First-principles data

According to r²SCAN+rVV10, the reaction As-Se + HCl → As-Cl + H-Se of one molecule with one As-Se bond in amorphous As2Se3 (at one 2.4 Å bond picked as typical, with the attacked As bonded to 3 Se, and the leaving Se to 1 Se and 1 As at an angle of 97° to the bond, at the transition state) (remark: a learned potential made the glass; other bonds change too; the highest of 2 saddles) has an imaginary vibrational frequency with the remaining glass atoms frozen of 16 cm-1, a d(As–Se) between the attacked and leaving atoms of 3.26 Å, an As–Cl_mol distance at the attacked As of 3.13 Å, a d(Cl_molecule–H_transferred) of 3.56 Å and a distance between the leaving Se and the transferred H of 1.48 Å.
According to r²SCAN+rVV10, the reaction Si-C + H2S → Si-SH + H-C of one molecule with one Si-C bond in bridged organosilica glass (SiCOH) with 25% CH2 and 75% O bridges (simulated as Si32C16O48H32) (in the activated complex, from one site chosen for its low-lying saddle point, scissile bond 1.85 Å, target Si with a first shell of 2 O and 2 C, leaving C with 2 H and 2 Si at 106°, 111° and 114° to the scissile bond) (remark: the glass is a bond-switching model) has an imaginary vibrational frequency with the remaining glass atoms frozen of 326 cm-1, a d(Si–C) between the attacked and leaving atoms of 2.21 Å, a Si–S_mol distance at the attacked Si of 2.64 Å, a d(S_molecule–H_transferred) of 1.92 Å and a distance between the leaving C and the transferred H of 1.22 Å.